Simulation summary

Pt3Ag2 in P-3m1 by r2SCAN -> ε2^inter(0.5 eV) 59, ε2^inter(0.75 eV) 70, ε2^inter(1 eV) 37, ε2^inter(1.25 eV) 26, ε2^inter(1.5 eV) 22, ε2^inter(2 eV) 14
Hf3Zr2 in Cmcm by r2SCAN -> ε2^inter(0.5 eV) 22, ε2^inter(0.75 eV) 43, ε2^inter(1 eV) 43, ε2^inter(1.25 eV) 31, ε2^inter(1.5 eV) 32, ε2^inter(2 eV) 27
Sr2AgIn in P2_1/m by r2SCAN -> ε2^inter(3 eV) 6.1, ε2^inter(5 eV) 3.1
La2IrB10 in Pbam by r2SCAN -> ε2^inter(3 eV) 9.4, ε2^inter(5 eV) 8.3
Ca2RuGa6 in P-3m1 by r2SCAN -> ε2^inter(0.5 eV) 75, ε2^inter(0.75 eV) 73, ε2^inter(1 eV) 55, ε2^inter(1.25 eV) 50, ε2^inter(1.5 eV) 39, ε2^inter(2 eV) 22
LaNiPdAs2 in P4/nmm by r2SCAN -> ε2^inter(0.5 eV) 54, ε2^inter(0.75 eV) 48, ε2^inter(1 eV) 33, ε2^inter(1.25 eV) 19, ε2^inter(1.5 eV) 16, ε2^inter(2 eV) 14
NdPt4In in F-43m by r2SCAN -> ε2^inter(3 eV) 14, ε2^inter(5 eV) 7.3
Mg3Ag4Al in R-3m by r2SCAN -> ε2^inter(0.5 eV) 25, ε2^inter(0.75 eV) 13, ε2^inter(1 eV) 11, ε2^inter(1.25 eV) 7.8, ε2^inter(1.5 eV) 8.5, ε2^inter(2 eV) 22
Sc2Ni6Ga in C2/m by r2SCAN -> ε2^inter(0.5 eV) 82, ε2^inter(0.75 eV) 64, ε2^inter(1 eV) 50, ε2^inter(1.25 eV) 39, ε2^inter(1.5 eV) 32, ε2^inter(2 eV) 20
ScRuZn4 in F-43m by r2SCAN -> ε2^inter(0.5 eV) 15, ε2^inter(0.75 eV) 17, ε2^inter(1 eV) 13, ε2^inter(1.25 eV) 7.3, ε2^inter(1.5 eV) 9.3, ε2^inter(2 eV) 19
FeCo8 in I4/mmm by r2SCAN -> ε2^inter(3 eV) 17, ε2^inter(5 eV) 4.2
Pt5TlAs in P4/mmm by r2SCAN -> ε2^inter(0.5 eV) 12, ε2^inter(0.75 eV) 25, ε2^inter(1 eV) 51, ε2^inter(1.25 eV) 54, ε2^inter(1.5 eV) 39, ε2^inter(2 eV) 34